First-principles data

clean (001) surface of monoclinic ZrO2, ordered monolayer of the amine C12H27N (R-NH2 → RNH2*, R = dodecyl), coverage 3.73 molecules nm⁻², 1 per surface cell by BEEF-vdW on rev-vdW-DF2 geometries (remark: this kind of calculation missed its lab check; such changes were mostly too negative; the surface may rebuild to a lower form) -> change in work function on coating (the step in the vacuum level, with no band bending) -2.31 eV